DFT results

| Formula | Case | Functional | Remark | Result |
|---|---|---|---|---|
| substitutional N on an O site near the amorphous Al₂O₃/amorphous InGa₃Zn₂O₈ interface | 2.5 Å into the amorphous InGa3Zn2O8 from interface 1 | DFT-r2SCAN | one site in one model; a metastable level in HSE06; the glass itself may hold the carrier; the same calculation in HSE06 missed its lab check | transition level above valence band of amorphous InGa3Zn2O8 (0/-1) 0.79 eV |
| near-interface C_O plus H in an a-HfO₂/a-InGa₃Zn₂O₈ stack | 6.8 Å into the amorphous InGa3Zn2O8 from interface 2 | DFT-r2SCAN | one site in one model; one charge is only metastable; the glass itself may hold the carrier; includes a wider rearrangement of the stack; the same calculation in HSE06 missed its lab check | transition level above valence band of amorphous InGa3Zn2O8 (+1/0) 2.20 eV |